Computed values

[r2SCAN+rVV10] barium tin antimonide Ba₂SnSb₃ (space group Pnma, #62), (102) surface plane: workfunction = 2.96 eV
[r2SCAN] silver magnesium aluminum sulfide AgMg₂AlS₄ (space group Pmn2₁, #31): mean atomic volume = 22.0 Å^3/atom
[r2SCAN] ordered RhSn₀.₅Ge₀.₅ (space group P2₁/c, #14): density = 9.80 g/cm3, decomposition energy ΔEd (compound minus competing phases) = -28 meV per atom, cohesive energy (E_coh) = 5.06 eV/atom, total DOS at the Fermi energy = 0.43 per eV per atom
[r2SCANh] magnesium tin bismuth phosphide Mg₁₆Sn₁₆BiP₃₁ (space group C2, #5): theoretical fundamental gap including spin–orbit effects = 1.91 eV, density = 3.57 g/cm3, decomposition energy ΔEd (compound minus competing phases) = 14 meV per atom
[r2SCAN] ThRh2In2 (space group P4/nmm): mean atomic volume = 21.4 Å^3/atom
[r2SCAN, without spin-orbit coupling, over all directions] GaGeO₃ (space group P3̄1m, #162): CBM effective mass = 0.30 m0
[r2SCAN] cobalt ruthenium boride CoRu₂B₂ (space group P4/mbm, #127): formation energy from the elements = -0.18 eV/atom
[r2SCAN+rVV10] Sr2NdRuO6 (space group C2/m), (100) surface, against: InP (remark: from the mean of two faces 0.9 eV apart; the crystal distorts in a learned potential; 4f levels left out): VBM depth below vacuum (semi-local functional) = 4.18 eV, semilocal EA = 3.00 eV
[r2SCAN] HfTe (space group P-6m2): formation energy from the elements = -0.77 eV/atom
[r2SCANh] ordered Ga₁.₇₅Al₀.₂₅O₃ (space group P1̄, #2): theoretical fundamental gap including spin–orbit effects = 4.24 eV, density = 5.73 g/cm3, decomposition energy ΔEd (compound minus competing phases) = 2 meV per atom
[r2SCAN] Ca₇Ce₈Re₈InH₄₈ (space group F4̄3m, #216): density = 6.39 g/cm3, decomposition energy ΔEd (compound minus competing phases) = -2 meV per atom, cohesive energy (E_coh) = 3.64 eV/atom
[r2SCAN+rVV10] beryllium nitride Be₃N₂ (space group P6₃/mmc, #194): incompressibility = 224 GPa
[r2SCAN] hafnium niobium nitride HfNbN (space group P4/nmm, #129): net magnetic moment μ = 0.00 μ_B/atom
[r2SCAN+rVV10] antiperovskite La3InO (space group Pm-3m), (110) surface: surface formation energy = 1.29 J/m^2
[derived from HSE06, and from the study of self-trapping (r2SCAN, with the carrier's self-interaction removed), with any spin-orbit correction] lanthanum bismuth oxide La₃BiO₆ (space group R3̄, #148): theoretical self-trapped electron level above the VBM (any SOC correction included in the gap) = 0.82 eV
[r2SCAN] CaZn3O4 (space group Pm-3m): formation energy from the elements = -1.86 eV/atom
[DD-RSH-CAM] KPO₃ (space group Pnma, #62): theoretical Eg (DD-RSH-CAM) = 10.11 eV
[r2SCAN] Ba2Cu2Cd2S5 (space group C2/m): density = 5.10 g/cm3, decomposition energy ΔEd (compound minus competing phases) = 9 meV per atom, cohesive energy (E_coh) = 3.85 eV/atom
[RPBE] HfNb2C2 (space group R-3m), (01-15) surface, slab: large: RPBE-calculated oxygen adsorption energy ΔE_O* = -2.631 eV
[r2SCAN+D4] CuAlP₂S₆ (space group P2₁/c, #14): mean atomic volume = 20.0 Å^3/atom
[r2SCAN] Ti-Mn-Fe compound TiMnFe₄ (space group P3̄m1, #164): density = 7.14 g/cm3, decomposition energy ΔEd (compound minus competing phases) = 88 meV per atom, cohesive energy (E_coh) = 4.46 eV/atom, total DOS at the Fermi energy = 0.76 per eV per atom
[r2SCAN] Co-Ir compound CoIr₂ (space group Immm, #71): mean atomic volume = 13.2 Å^3/atom
[r2SCAN] nickel gallium nitride NiGa₃₅N₃₆ (space group P3m1, #156), (101̄0) surface plane: surface formation energy = 1.82 J/m^2
[r2SCAN+rVV10] ordered Sr₀.₂Ca₀.₈O (space group C2/m, #12): shear modulus G = 77 GPa, tensile modulus = 188 GPa